Calculated properties

## cinnabar (HgS) (P3221), Te substituting for Hg, 1 in 12
DFT (r2SCAN) results
calculated max. energy gap near E_F: 0.922 eV
calculated energy gap between occupied and unoccupied states: 0.922 eV
observed: undoped HgS (red HgS, P3121): band gap = 2.1 eV

## SnGeO3 (P21/c), Sb substituting for Ge, 1 in 8
hybrid DFT (HSE06) results
remark: doubtful: the run may have ended in a false, metastable or unconverged electronic or spin state
calculated max. energy gap near E_F: 1.601 eV
calculated energy gap between occupied and unoccupied states: 0.000 eV
total spin moment per cell: 0.000 μB
highest spin moment of any atom: 0.000 μB

## AgCu2BiF8 (I-4), neutral Ag-on-Cu antisite (site 2 of 2), 24-atom cell
r2SCAN+D3(BJ) results
calculated max. energy gap near E_F: 2.500 eV
calculated energy gap between occupied and unoccupied states: 0.251 eV

## lithium orthoniobate (I-43m, cubic), arsenic substitutional on oxygen (next to 5 Li and 1 Nb), 1 in 16
hybrid DFT (HSE06) results
calculated max. energy gap near E_F: 1.611 eV
calculated energy gap between occupied and unoccupied states: 1.557 eV
total spin moment per cell: 1 μB
highest spin moment of any atom: 0.447 μB

## Cd4HgSeTe4 (Cm, monoclinic)
hybrid DFT (HSE06) results
calculated max. energy gap near E_F: 0.783 eV
calculated energy gap between occupied and unoccupied states: 0.783 eV

## alpha-arsenic tritelluride (C2/m, monoclinic), aluminum substitutional on arsenic (3-fold site), 1 in 12
HSE06+D3(BJ) results
calculated max. energy gap near E_F: 0.656 eV
calculated energy gap between occupied and unoccupied states: 0.656 eV
observed: undoped As2Te3 (monoclinic, C2/m): band gap = 1.0 eV (0 K)

## In3AlAs3Sb (Pm, monoclinic), neutral aluminum antisite on the indium site (next to 4 As), 32-atom cell
HISS results
calculated max. energy gap near E_F: 0.883 eV
calculated energy gap between occupied and unoccupied states: 0.883 eV

## Y2Sc4InN7 (Imm2, orthorhombic), neutral scandium vacancy (site 2 of 4), 28-atom cell
hybrid DFT (HSE06) results
remark: doubtful: the moment doesn't fit the electron count, so bands are partly filled on this k-mesh
calculated max. energy gap near E_F: 0.759 eV
calculated energy gap between occupied and unoccupied states: 0.000 eV
total spin moment per cell: 1.25 μB
highest spin moment of any atom: 0.370 μB